First-principles data

Calculations on a Ga atom (bonded to 4 O; 3.87 Å from the defect) at an O vacancy with one H 3.8 Å away (charge -1; as H on metal; the missing O was bonded to 3 Ga; the metals nearest to the vacant site are Ga at 1.4 Å, In at 2.1 Å, Zn at 2.4 Å, Ga at 3.3 Å and Ga at 3.4 Å) in amorphous mixed oxide of indium, gallium and zinc in the atomic proportions 1:3:2 with DFT (r2SCAN) (remark: not checked against measurements; a learned potential made the glass; metals trap two of the electrons, and in HSE06 such forms are almost never as stable as charge +1; without the cell's charged background, about 0.2 eV higher per unit of positive charge; with the core hole its sign may differ) yield a Ga 1s BE shift (initial state only) vs. mean Ga BE of the defect-free film of -0.11 eV and a Ga 1s binding energy shift in the initial-state approximation, relative to the same atom without the defect of -0.20 eV.